Simulation summary

LaCsS₂ [R3̄m] / DD-r²SCANH with spin-orbit coupling / difference between the lowest direct and fundamental band gaps (E_dir − E_g) in DD-r2SCANH 0.19 eV